Within r2SCAN+rVV10, Nd3Au3Sb4 [I-43d] is found to have an ω_max of 164 cm^-1, an average phonon frequency ⟨ω⟩ of 105 cm^-1, a Debye temperature from the first moment of the phonon density of states of 201 K, a widest phononic band gap of 0 cm^-1, a zero-point vibrational energy (ZPVE) of 19.5 meV atom⁻¹ and an isochoric specific heat capacity (298 K) of 0.161 J/g·K.
Within r2SCAN+rVV10, AgCu2NbSe4 [P-42m] is found to have an ω_max of 313 cm^-1, a highest Γ-point LO phonon wavenumber of 313 cm^-1, an average phonon frequency ⟨ω⟩ of 156 cm^-1, a Debye temperature from the first moment of the phonon density of states of 299 K, a widest phononic band gap of 55 cm^-1 and a zero-point vibrational energy (ZPVE) of 28.9 meV atom⁻¹.
Within r²SCAN, Y3BiO3 [C2/m] is found to have an ω_max of 578 cm^-1, a highest Γ-point LO phonon wavenumber of 576 cm^-1, an average phonon frequency ⟨ω⟩ of 242 cm^-1, a Debye temperature from the first moment of the phonon density of states of 464 K, a widest phononic band gap of 0 cm^-1 and a zero-point vibrational energy (ZPVE) of 45.0 meV atom⁻¹.
Within r²SCAN, K2AgF4 [P21/c] is found to have an ω_max of 452 cm^-1, a highest Γ-point LO phonon wavenumber of 452 cm^-1, an average phonon frequency ⟨ω⟩ of 194 cm^-1, a Debye temperature from the first moment of the phonon density of states of 371 K, a widest phononic band gap of 57 cm^-1 and a zero-point vibrational energy (ZPVE) of 36.0 meV atom⁻¹.
Within r2SCAN+U, Ba2ZrVO6 [I4/mmm, tetragonal] is found to have an ω_max of 777 cm^-1, an average phonon frequency ⟨ω⟩ of 301 cm^-1, a Debye temperature from the first moment of the phonon density of states of 577 K, a widest phononic band gap of 111 cm^-1, a zero-point vibrational energy (ZPVE) of 55.9 meV atom⁻¹ and an isochoric specific heat capacity (298 K) of 0.399 J/g·K.
Within r²SCAN, Sm4O4Se3 [Amm2, orthorhombic] is found to have an ω_max of 576 cm^-1, a highest Γ-point LO phonon wavenumber of 533 cm^-1, an average phonon frequency ⟨ω⟩ of 234 cm^-1, a Debye temperature from the first moment of the phonon density of states of 449 K, a widest phononic band gap of 84 cm^-1 and a zero-point vibrational energy (ZPVE) of 43.6 meV atom⁻¹.
Bi2Ta6O19 [P6_3/mcm, hexagonal] was studied in r²SCAN (remark: has imaginary modes; may be too low, without LO-TO splitting), where its ω_max equals 926 cm^-1.
Within r²SCAN, MgIrTaO6 [P4_2nm, tetragonal] is found to have an ω_max of 838 cm^-1, an average phonon frequency ⟨ω⟩ of 385 cm^-1, a Debye temperature from the first moment of the phonon density of states of 738 K, a widest phononic band gap of 56 cm^-1, a zero-point vibrational energy (ZPVE) of 71.5 meV atom⁻¹ and an isochoric specific heat capacity (298 K) of 0.336 J/g·K.
Within r²SCAN, GdMoO4F [P21/c] is found to have an ω_max of 988 cm^-1, an average phonon frequency ⟨ω⟩ of 351 cm^-1, a Debye temperature from the first moment of the phonon density of states of 674 K, a widest phononic band gap of 255 cm^-1, a zero-point vibrational energy (ZPVE) of 65.3 meV atom⁻¹ and an isochoric specific heat capacity (298 K) of 0.400 J/g·K.
Within r2SCAN+rVV10, AgAlSe2 (silver aluminum selenide) [P4_2/m, tetragonal] is found to have an ω_max of 438 cm^-1, an average phonon frequency ⟨ω⟩ of 168 cm^-1, a Debye temperature from the first moment of the phonon density of states of 322 K, a widest phononic band gap of 54 cm^-1, a zero-point vibrational energy (ZPVE) of 31.2 meV atom⁻¹ and an isochoric specific heat capacity (298 K) of 0.315 J/g·K.
Within r²SCAN, Bi2RuO6 [C2/m, monoclinic] (remark: has imaginary modes; may be too low, without LO-TO splitting) is found to have an ω_max of 821 cm^-1.
Within r²SCAN, CrB (chromium monoboride) [Cmcm, orthorhombic] is found to have an ω_max of 849 cm^-1, an average phonon frequency ⟨ω⟩ of 464 cm^-1, a Debye temperature from the first moment of the phonon density of states of 891 K, a widest phononic band gap of 140 cm^-1, a zero-point vibrational energy (ZPVE) of 86.4 meV atom⁻¹ and an isochoric specific heat capacity (298 K) of 0.529 J/g·K.